First-principles data

Crystal	Symmetry	Case	Method	Remark	Result
Y<sub>2</sub>IrPd<sub>3</sub>Ga<sub>4</sub>	P-4m2	neutral vacancy on the Ga sublattice (site 3 of 3), 30-atom supercell, elemental reference states	TM	doubtful: it includes the strain energy of another functional's geometry	defect formation energy 1.96 eV
Li3Hg2In3Se3S5	P1	-	r2SCAN meta-GGA	-	direction-averaged hole mass m<sub>h</sub> (harmonic mean) 0.515 m0; Voigt–Reuss–Hill shear modulus 15.86 GPa; Hill Young's modulus E<sub>H</sub> 42.20 GPa; ΔH<sub>mix</sub> relative to Li<sub>3</sub>Hg<sub>2</sub>In<sub>3</sub>Se<sub>8</sub> (P-4) and Li<sub>3</sub>Hg<sub>2</sub>In<sub>3</sub>S<sub>8</sub> (P-4) 6.385 meV atom⁻¹; isotropic Poisson ratio (VRH) 0.330; speed of sound (longitudinal, polycrystalline) 3.588 km s⁻¹
MgLaIrGe<sub>2</sub>	I-4m2	-	r2SCAN meta-GGA	-	lattice parameter along the a axis 4.202 Å; cell length c 11.14 Å; mass per unit volume 8.454 g/cm³; mean nearest-neighbour (NN) spacing 2.710 Å; shortest interatomic distance d<sub>min</sub> 2.576 Å
ordered MoSSe<sub>0.5</sub>Te<sub>0.5</sub>	-	substitutional P impurity at the S site (site 1 of 2) in a sheet, site fraction 1/12	DFT-LDA	-	calculated largest energy gap near the Fermi level 1.106 eV; calculated energy gap between occupied and unoccupied states 0.000 eV
TiPdP	-	(001) slab, about 11 Å thick, orientation given in the ordered crystal's axes, with vanadium in place of the outermost titanium	HSE06 hybrid DFT	-	total magnetic moment per atom 0.44 μ_B/atom
BaAu2Si	I41/amd	(110) surface, 9.4 Å film	DFT-LDA	-	WF 3.35 eV
V<sub>6</sub>Fe<sub>7</sub>	R-3m	(10-11)-oriented surface, 3.9 Å slab	r2SCAN+rVV10	doubtful: it includes the strain energy of another functional's geometry	specific surface energy 2.75 J/m²
HfTiMnRh	P4mm	-	vdW-DF2	-	average DOS within approximately ±0.2 eV of the Fermi level 0.278 states/eV per atom; average Fermi velocity 3.928 10⁵ m/s
MoPt9In2	P4/mmm	neutral Pt vacancy (site 3 of 4), 24-atom cell, from the pure elements	BEEF-vdW	doubtful: it includes the strain energy of another functional's geometry	defect formation energy 0.87 eV
Ti<sub>6</sub>Si<sub>3</sub>N<sub>2</sub>	C2/m	-	DFT (PBEsol)	-	calculated bandgap 0.00 eV
MnCoAlB<sub>2</sub>	Amm2	-	HSEsol	-	calculated bandgap 0.00 eV
NbPd<sub>2</sub>Al<sub>3</sub>	P4/mmm	(101)-oriented surface, 14.1 Å slab	WC	-	average DOS within approximately ±0.2 eV of the Fermi level 0.412 states/eV per atom